Computed values

When the (1 0 0) face of AgCd2AlSe4 (space group I-42m) (thickness t = 6.0 Å) is calculated with HISS, the EA is 4.22 eV. We ran LAK on a 2D sheet of Cu2MoSe4 (space group P-42m) (layer number N = 1) and found that its EA is 4.27 eV.